DFT results

Compound, Symmetry, System, Method, Result
hexagonal HfV, P6̄m2, P = 5 GPa, PET-OMat-S (machine-learned potential), volume 17.6 Å3/atom
trigonal Mg₂ZnO₃, P3m1, "(0001) biaxial strain, ε = -0.8%", HSE06@PBE, calculated minimum vertical band gap 3.837 eV